{"formula": "hydroxylated m-HfO₂(1̄11) with terminal and bridging OH coverages of 2.3 and 2.3 nm⁻²", "case": "Hf atom (in C10H10ClHf; bonded to 10 C and Cl, and to O of the surface) of the adsorbed product of the step O-H* + HfCp2Cl2 → O-Hf(C5H5)2Cl* + HCl, coverage 0.76 per nm²", "xc": "PBEsol ΔSCF on r2SCAN+rVV10 geometries", "remark": "its lab check passed, but had no case like this; its calibration, in a metal, may not carry over; the product may have lower forms; less sure for a transition metal in a compound", "Hf 4f7/2 binding energy (referenced to the vacuum level of the adsorbate-free surface, calibrated to one measured line) [eV]": 21.13}
{"formula": "pair of neutral Ni and In atoms in vacuum", "case": "lowest electronic state found", "xc": "scalar-relativistic r2SCAN", "energy of the next electron configuration found above the lowest at 0.35 Å separation [eV]": 0.32, "energy of the next electron configuration found above the lowest at 0.4 Å separation [eV]": 0.70, "energy of the next electron configuration found above the lowest at 0.45 Å separation [eV]": 0.35, "energy of the next electron configuration found above the lowest at 0.5 Å separation [eV]": 0.01, "energy of the next electron configuration found above the lowest at 0.6 Å separation [eV]": 0.86, "energy of the next electron configuration found above the lowest at 0.7 Å separation [eV]": 0.37}
{"formula": "amorphous Si₄₂C₁₀O₆₄ cell representing H-free SiOC with 9 at.% C", "case": "reaction Si-O + HF → Si-F + H-O of one molecule with one Si-O bond, at one 1.61 Å bond picked as typical, with the attacked Si bonded to 4 O, and the leaving O to 2 Si at an angle of 122° to the bond", "xc": "PBE0-D3(BJ) on r2SCAN+rVV10 geometries", "remark": "barely checked against measurements; the glass is a bond-switching model; probably about 0.2 eV too low, to judge by coupled cluster on molecules; the attacked bond doesn't fully break", "ETS (vs. free gas + empty glass) [eV]": 0.90, "activation energy Ea from the lowest-energy pre-reaction state at the bond [eV]": 1.26}
{"formula": "orthorhombic Al₃Ni", "sg": "Pnma", "case": "nickel on the aluminum site, the 4c Al site", "xc": "r2SCAN + dilute-defect thermodynamics", "remark": "not checked against measurements", "effective E_f of the defect in stoichiometric material at low T [eV]": 1.51}
{"formula": "nitrogen as an impurity at the asymmetrical 52.2° (3 4̄ 0)//(2 1̄1 10) boundary (Σ = 75) in b.c.c. molybdenum", "case": "lowest arrangement found, 2.69 solute atoms per nm²", "xc": "r2SCAN + Landauer transport", "remark": "this method missed its lab check on pure metals' clean boundaries", "segregation-induced change in GB specific resistance [fΩ m²]": 0.11, "RA [fΩ m²]": 1.05, "mean electron reflection probability for incidence from the (3 4̄ 0) grain [%]": 55.7, "mean electron reflection probability for incidence from the (2 1̄1 10) grain [%]": 55.0, "Landauer–Büttiker conductance per unit area [×10¹⁵ S/m²]": 0.5254}
{"formula": "junction of (001)-oriented rock-salt ZrN with (111)-oriented face-centered cubic rhodium", "case": "listed from the bottom up, matched at 3:5 surface cells, strained by up to 1.2%, each crystal's close-packed rows turned from the last one's by 14°", "xc": "r2SCAN + Landauer transport", "remark": "this method missed its lab check on sharp joins of pure metals; an idealized interface; it has moments that may be an artifact", "RA [fΩ m²]": 8.36, "⟨R⟩ for electrons incident from the bottom ZrN [%]": 89.5, "1 − T̄ for electrons incident from the upper Rh (T̄ = mean transmission probability) [%]": 95.0, "Landauer–Büttiker conductance per unit area [×10¹⁵ S/m²]": 0.1103}
{"formula": "CoCp(CO)2 adsorbed on AlN(0001), with NH2 on three in four of the top Al atoms and NH3 on the rest", "case": "coverage 1.00 per nm², intact", "xc": "r2SCAN+rVV10", "remark": "the slab has an unscreened polarization field", "minimum nonbonded H(ads)···N(surf) distance [Å]": 2.50, "largest Co-C bond length change upon adsorption [Å]": 0.044, "largest Δr(C–C) upon adsorption [Å]": 0.035}
{"formula": "unimolecular decomposition of WH₄(g) to WH₃(g) and H(g)", "xc": "CCSD(T)//ωB97X-D3(BJ)", "remark": "not checked against measurements", "bond dissociation energy at 0 K [eV]": 2.91}
{"formula": "hexagonal ZnO (P63mc) in which Hf substitutes for 2.08% of the Zn (dopant concentration 8.8×10²⁰ cm⁻³)", "case": "periodic array of neutral dopants, at the undoped r2SCAN lattice, no spin-orbit coupling", "xc": "LAK on r2SCAN geometries", "remark": "not checked against measurements", "EF relative to the CB edge (undoped host, equal number of excess electrons, jellium countercharge) [eV]": 1.442}
{"formula": "bare NiSi(010), in the setting Pnma, whose b is the shortest axis", "case": "W atom (bonded to 6 F, and to Si of the surface) of intact adsorbed WF6, coverage 0.89 per nm²", "xc": "RPBE ΔSCF on r2SCAN+rVV10 geometries", "remark": "its lab check passed, but had no case like this; the thin slab distorts; the surface is metastable, as it has a lower form; partly dissociated, with a bond stretched by over 18%; its calibration, in a metal, may not carry over; at best metastable, as a reacted form is lower; less sure for a transition metal in a compound", "W 4f7/2 XPS peak position on a Fermi-referenced binding-energy scale calibrated with one measured line [eV]": 33.85}
{"formula": "process ZrBr₄(g) + e⁻ → ZrBr₃(g) + Br⁺(g) + 2e⁻", "xc": "ωB97M-V//ωB97X-D3(BJ)", "remark": "not checked against measurements", "Eth (thermochemical, 0 K) [eV]": 15.77}
{"formula": "clean (0001) surface of ruthenium", "case": "reaction Ru(dmpd)2 → C14H21Ru* + H* (by C-H scission; Ru(dmpd)2 = bis(2,4-dimethylpentadienyl)ruthenium) at a full inhibitor layer of acetic acid (bound by AcOH → C2H3O2* + ½ H2; 7.6 per nm²), 1.57 nm² cell, gas at 10 Pa", "xc": "transition-state theory on rev-vdW-DF2//r2SCAN+rVV10", "remark": "not checked against measurements; from a constrained structure, not a true saddle; the final products' energy is unknown; the inhibitors move aside, over an unknown barrier; with estimated vibrations", "log10(r_net / s⁻¹) per site at 150 °C, competing reactions neglected": -50.8, "log10(r_net / s⁻¹) per site at 250 °C, competing reactions neglected": -41.6, "log10(r_net / s⁻¹) per site at 350 °C, competing reactions neglected": -35.3}
{"formula": "free-standing (101)-oriented anatase TiO₂ film (I41/amd, 4 cation layers thick)", "case": "2×1 cell, with 1 H2O taken up on each face per 39 Å² cell", "xc": "r2SCAN on r2SCAN+rVV10 geometries", "remark": "not checked against measurements; these methods wrongly put other TiO2 phases below rutile", "0 K formation energy E_f relative to bulk rutile (P42/mnm) and H₂O(g) [meV per cation]": 45.4, "bulk transformation energy from rutile (P42/mnm) to the polymorph from which the slab was cut [meV per cation]": -42.5}
{"formula": "reactant complex of the gas-phase reaction Ru(tmm)(CO)2 + Si(OH)3(Si(OH)3) → Ru(Si(OH)3)2(tmm)(CO)2", "case": "singlet; second reactant: a molecular model of an oxygen vacancy, which is an Si-Si bond; surface modeled: silica; tmm: trimethylenemethane", "xc": "PBE0-D3(BJ)//ωB97X-D3(BJ)", "remark": "not checked against measurements", "H_rel (298 K, separated reactants as zero) [kJ mol⁻¹]": -87.5}
{"formula": "gas-phase dissociative electron attachment e⁻ + ZnH(SMe) → Zn(SMe)⁻ + H", "xc": "r2SCAN-D4//ωB97X-D3(BJ)", "remark": "not checked against measurements", "Eth (thermochemical, 0 K) [eV]": 1.69}
{"formula": "Ga-P bond breaking by acid hydrolysis (H₃O⁺, aqueous) in the Ga(OH)₂(H₂O)-PH₂ cluster model of GaP", "case": "no further explicit waters, etchant at 1 mol/L, hydrolysis", "xc": "ωB97M-V/SMD//B3LYP-D4", "remark": "this method missed its lab check; the change with temperature is unreliable; the metal has fewer neighbors than in many solids, so may react far more easily than its film; the metal may hold too few waters; with so few waters the separated reactants lie too high, so the etchant seems too reactive; ωB97M-V's barriers on metals are below measured ones", "largest free energy barrier at 80 °C measured from the reactants or any preceding minimum [kJ mol⁻¹]": 85.3, "log10 of the per-bond transition state theory rate in s⁻¹ at 80 °C in 1 M etchant": 0.2, "largest free energy barrier at 160 °C measured from the reactants or any preceding minimum [kJ mol⁻¹]": 86.5, "log10 of the per-bond transition state theory rate in s⁻¹ at 160 °C in 1 M etchant": 2.5}
{"formula": "amorphous SiO₂ surface with an OH density of 4.1 nm⁻²", "case": "reaction [C2H3O2]* + HfCp2Me2 → Me* + [C2H3O2]Hf(C5H5)2Me (HfCp2Me2 = bis(cyclopentadienyl)dimethylhafnium) at a full inhibitor layer of acetic acid (bound by AcOH + OH* → C2H3O2* + H2O; 3.4 per nm²), 1.45 nm² cell", "xc": "ωB97M-V//r2SCAN+rVV10", "remark": "not checked against measurements; a higher saddle may lie on the way; an unconfirmed saddle; one patch of a glass that a learned potential made; the slab has a lower form", "apparent activation energy relative to the separated reactants [eV]": 0.29, "reaction barrier from the adsorbed state [eV]": 1.18}
{"formula": "dissociation of adsorbed RhCl(PF3) into adsorbed Rh(PF3) and Cl on the Al/Rh-terminated RhAl(110) surface", "xc": "harmonic transition-state theory on optB88-vdW//rev-vdW-DF2", "remark": "the same calculation in rev-vdW-DF2 missed its lab check on barriers; the saddle has no imaginary mode on a rigid slab", "log10(kf/s⁻¹) at 200 °C": 9.1, "log10(kf/s⁻¹) at 300 °C": 9.7, "log10(kf/s⁻¹) at 400 °C": 10.2, "log10(k_rev/s⁻¹) at 300 °C, per site at unit coverages": 10.9}
{"formula": "BaGe", "sg": "Cmcm", "case": "r2SCAN structure, axes c < a < b", "xc": "r2SCAN + spin-orbit coupling + Boltzmann transport with a constant mean free path", "remark": "not checked against measurements", "[ρ(B) − ρ(0)]/ρ(0) (orbital, B ⊥ J, mean of three axes, Bλ = 100 T nm) [%]": 2.7, "[ρ(B) − ρ(0)]/ρ(0) (orbital, B ⊥ J, mean of three axes, Bλ = 1000 T nm) [%]": 140, "three-axis-averaged longitudinal orbital magnetoresistance at Bλ = 100 T·nm [%]": 0.25, "three-axis-averaged longitudinal orbital magnetoresistance at Bλ = 1000 T·nm [%]": 4.2}
{"formula": "Al-doped anatase TiO₂ with 4 Al substituting for Ti and 2 oxygen vacancies per 12 formula units", "case": "one quasi-random cell, stress-free, space group P1, the ideal anatase cell's axes a ≤ b, single domain at 0 K and fixed strain", "xc": "r2SCAN+rVV10 with PBEsol's Born charges and ε∞", "remark": "this method missed its lab check", "εr along b between E = −1 and +1 MV/cm": 14.8, "electric-field-induced polarisation at 1 MV/cm along the stiffer of +b and −b [μC cm⁻²]": 1.22, "ESD at 1 MV/cm along b (stiffer bias polarity) [J/cm³]": 0.61, "field-induced polarization at 1 MV/cm along b in the softer sense [μC cm⁻²]": 1.23, "energy storage density at 1 MV/cm along b, in the softer direction [J/cm³]": 0.62}
{"formula": "MoO₂Cl₂ adsorbed on Si(111)-(1×1)-H with monolayer H termination of the top Si atoms", "case": "coverage 0.87 per nm², reacted: split into MoOCl2 (on H and Si) and O (on Si), 1 Mo-O bond opened", "xc": "ωB97M-V//r2SCAN+rVV10", "remark": "not checked against measurements; other products may be lower", "energy change on reactive adsorption of the gas-phase molecule (negative if exothermic) [eV]": -1.08}
{"formula": "bixbyite indium oxide", "sg": "Ia3̄", "case": "cobalt on the indium site, charge 0, spin 2, on the In site with 6 O at a mean 2.18 Å, about S6 symmetry, nucleus: O with 4 In at 2.14 to 2.21 Å, 4.52 Å from the atom with the most spin, mean of 6 alike", "xc": "r2SCAN on HSE06 geometries", "¹⁷O nuclear quadrupole coupling e²Qq/h [MHz]": 1.27, "Voronoi atomic spin population ρ [electrons]": 0.007}
{"formula": "amorphous 2:1:3 indium-gallium-zinc oxide", "case": "O atom (neighbours Zn at 2.02 Å (which has 4 O), In at 2.11 Å (4 O), In at 2.24 Å (6 O), In at 2.30 Å (6 O); 5.44 Å from the defect) at an O vacancy (charge +1; the missing O was bonded to 2 In, 1 Ga and 1 Zn; nearest metals In at 2.4 Å, In at 2.4 Å, Zn at 2.5 Å, Ga at 2.7 Å and Ga at 3.2 Å)", "xc": "r2SCAN", "remark": "a learned potential made the glass; it may ionize in a larger cell; this form is never the stable one in HSE06", "local s spin magnetization inside the PAW sphere [electrons]": 0.007, "np↑ − np↓ within the atomic PAW sphere [electrons]": 0.062}
{"formula": "sinoite (disilicon dinitride oxide)", "case": "aluminum on the silicon site paired with a vacancy on the nitrogen sublattice, charge -1, spin 1/2, about C1 symmetry, nucleus: Si with 1 O at 1.63 Å and 3 N at 1.70 to 1.72 Å, 5.81 Å from the atom with the most spin", "xc": "HSE06", "Voronoi atomic spin population ρ [electrons]": 0.010, "integrated s spin density inside the atomic PAW sphere [electrons]": 0.003, "Np↑ − Np↓ in the atom's PAW sphere [electrons]": 0.005, "atomic d spin population ρd (PAW sphere) [electrons]": 0.002}
{"formula": "gaseous OsO", "case": "name: osmium monoxide", "xc": "r2SCAN-D4//ωB97X-D3(BJ)", "remark": "a ground state's spin is unsure; lacks the spin-orbit correction", "vertical IP [eV]": 9.16}
{"formula": "amorphous Al₂O₃ film on amorphous In₃GaZn₂O₈", "case": "Al atom (bonded to 4 O at 1.74 to 1.76 Å; 4.3 Å into the amorphous Al2O3 from the interface) in a stack", "xc": "HSE06 ΔSCF", "remark": "atoms' shifts narrowly missed their lab check; one small model of the interface; the frozen core made Al's shifts 12% off in test molecules", "core-level shift (CLS) of Al 2p from its mean binding energy at interior sites of the amorphous Al₂O₃ [eV]": -0.52}
{"formula": "hydroxylated α-Al₂O₃(0001) with 15.3 bridging OH/nm², after substitution of 10.2 OH/nm² by F", "case": "1.37 nm² cell", "xc": "HSE06//r2SCAN+rVV10", "E_vac(modified) − E_vac(unmodified), each relative to the potential deep in the slab [eV]": 2.66}
{"formula": "Si₀.₅Ge₀.₅(100) with all dimers as OH–Si–Ge–H, alternating in orientation along the row", "case": "N atom (in C6H18HfN3; bonded to 2 C and Hf; one of 3 alike) of the adsorbed product of the step O-H* + Hf(NMe2)4 → O-Hf(NMe2)3* + HNMe2, coverage 0.82 per nm²", "xc": "r2SCAN on r2SCAN+rVV10 geometries", "remark": "one random arrangement of the alloy; the product may have lower forms", "ground-state Bader charge of N [e]": -1.32, "final-state partial charge on N from Bader analysis, including the charge of the core hole [e]": -1.20, "increase in the adsorbate's Bader electron population with the core hole (an overestimate of the charge transfer)": 0.11, "highest minus lowest initial-state N 1s core-level shift (CLS) among like atoms [eV]": 0.07}
{"formula": "orthorhombic titanium disilicide", "sg": "Fddd", "case": "boron at an interstitial site, with a the shortest axis and c the longest", "xc": "r2SCAN + defect scattering theory", "remark": "not checked against measurements", "direction-averaged residual resistivity per atomic percent in the dilute limit [μΩ cm per at.%]": 5.89, "dilute-limit defect resistivity per at.% for current along a [μΩ cm per at.%]": 4.81, "specific residual resistivity along the b axis (dilute limit) [μΩ cm per at.%]": 5.61, "specific residual resistivity along the c axis (dilute limit) [μΩ cm per at.%]": 7.24}
{"formula": "periodic (110) heterostructure of alternating SrTiO₃ and LaAlO₃ perovskite layers", "case": "3 and 1 cation planes in turn, stress-free, space group Pmma, pseudocubic axes a ≤ b", "xc": "PBEsol", "remark": "the same calculation in PBEsol on the r2SCAN+rVV10 structure missed its lab check; its symmetry isn't settled", "ε∞ along a": 5.77, "electronic dielectric constant ε∞ along b": 5.77, "electronic (ion-clamped) permittivity along c": 5.80}
{"formula": "dissociative electron attachment to gas-phase PHBr₂ yielding PHBr⁻ + Br", "xc": "B2GP-PLYP-D3(BJ)//ωB97X-D3(BJ)", "remark": "not checked against measurements", "Eth (thermochemical, 0 K) [eV]": 1.13}
{"formula": "oxygen vacancy with 2 incorporated fluorine atoms near the interface of amorphous SiO₂ on amorphous InGaZnO₄", "case": "0.8 Å into the amorphous InGaZnO4 from interface 1", "xc": "HSE06", "remark": "one site in one model; not checked against measurements", "total energy gain from adding 2 free F atoms, charge state 0 throughout [eV]": 10.35}